Computed values

Within DFT-r2SCAN, AcCuIrO5 in P-1 is found to have a hole mass 5° off [10$\bar{1}$] of 1.0 mₑ and a hole mass 21° off [101] of 3.8 mₑ.
Fe$_4$Rh$_2$Pd$_3$ in P$\bar{3}$m1, No. 164 was studied in DFT-r2SCAN, where its volume equals 13.8 Å^3/atom.
Sr$_2$Rh$_3$PdSn$_4$ in P$\bar{4}$m2, No. 115 was studied in DFT-r2SCAN, where its Pd quadrupolar coupling constant C$_Q$ (absolute value) equals 119 MHz and its highest Pd NQR frequency equals 35.6 MHz.
Sr$_2$RhPd$_3$As$_4$ in P$\bar{4}$m2, No. 115 was studied in DFT-r2SCAN, where its number of electrons in occupied 4d states per Rh atom equals 8.5, its occupied Rh 4d band center relative to the Fermi level equals -2.43 eV, its number of electrons in occupied 4d states per Pd atom equals 9.3, its occupied Pd 4d band center relative to the Fermi level equals -3.54 eV, its number of electrons in occupied 4s states per As atom equals 1.7 and its occupied As 4s band center relative to the Fermi level equals -11.44 eV.